First-principles data

[HSE06] a Si dangling bond (backed by two O and one Si) near the interface of SiO2 on Si0.75Ge0.25(110) strained to Si, 1.4 Å into the amorphous SiO2 from interface 1, total charge 0, reaction: Si• + NH3 → Si-NH2 + H (remark: one path at one site in one model; the released atom ends up bonded, not free; an end point may not be fully relaxed; not checked against measurements): E_IS relative to neutral DB + NH3(g) = 0.48 eV